DFT results

When AIS (AgInS2) (space group P3m1) is calculated with r²SCAN, the magnetic moment is 0.00 Bohr magnetons per atom.
When La15Ni8O32 (space group Cm) is calculated with r²SCAN+U (remark: the magnetic order is undecided), the magnetic moment is 0.24 Bohr magnetons per atom.
We ran r²SCAN+rVV10 on Sr2Bi2Te5 (space group P-3m1) and found that its magnetic moment is 0.00 Bohr magnetons per atom.
When Ba5P4 (space group Cmce) is calculated with r²SCAN+rVV10, the magnetic moment is 0.00 Bohr magnetons per atom.
We ran r²SCAN+rVV10 on Rb-microcline (RbAlSi3O8) and found that its magnetic moment is 0.00 Bohr magnetons per atom.
We ran r²SCAN+U on Mg3V2O8 (space group Cmce) and found that its magnetic moment is 0.00 Bohr magnetons per atom.
When Mg3InN (space group Pm-3m) is calculated with r²SCAN+rVV10, the magnetic moment is 0.00 Bohr magnetons per atom.
We ran revTPSS on HoCoSi (space group P4/nmm) (remark: 4f moments left out) and found that its magnetic moment is 0.00 Bohr magnetons per atom.
We ran HSE06 on TiTaSbO6 (space group Cc) and found that its magnetic moment is 0.00 Bohr magnetons per atom.
When Ni5IrIn3Pb3 (space group Pmm2) is calculated with r²SCAN, the magnetic moment is 0.00 Bohr magnetons per atom.
We ran r²SCAN on SrRh3P2 (space group C2/m) and found that its magnetic moment is 0.00 Bohr magnetons per atom.
When KTl3Se2 (space group C2/m) is calculated with r²SCAN+rVV10, the magnetic moment is 0.00 Bohr magnetons per atom.
We ran r²SCAN on SmNi2Zn9 (space group I41/amd) (remark: 4f moments left out) and found that its magnetic moment is 0.00 Bohr magnetons per atom.
We ran r²SCAN+U on terbium orthoferrite (TbFeO3) (space group Pnma) (remark: 4f moments left out) and found that its magnetic moment is 0.00 Bohr magnetons per atom.
When Hf2Pd3Zn (space group P4mm) is calculated with r²SCAN, the magnetic moment is 0.00 Bohr magnetons per atom.
We ran r²SCAN on In2HfO5 (space group Pnma) and found that its magnetic moment is 0.00 Bohr magnetons per atom.
We ran r²SCAN+U on Ba16Mn7VO32 (space group C2/m) and found that its magnetic moment is 0.00 Bohr magnetons per atom.
We ran r²SCAN on CuHg2AlTe4 (space group I-4) and found that its magnetic moment is 0.00 Bohr magnetons per atom.
When SrIn2As2 (space group P63/mmc) is calculated with r²SCAN+rVV10, the magnetic moment is 0.00 Bohr magnetons per atom.
We ran r²SCAN on LaNi2Cu2Al (space group Cmmm) and found that its magnetic moment is 0.00 Bohr magnetons per atom.
We ran HSE06 on CdSiAsP (space group Cc) and found that its magnetic moment is 0.00 Bohr magnetons per atom.
We ran r²SCAN+rVV10 on Tl2GeSe3 (space group P-1) and found that its magnetic moment is 0.00 Bohr magnetons per atom.
We ran r²SCAN on Sc4SbTe3 (space group I4/mmm) and found that its magnetic moment is 0.00 Bohr magnetons per atom.
When Ir4AgB3 (space group Pmmm) is calculated with r²SCAN, the magnetic moment is 0.00 Bohr magnetons per atom.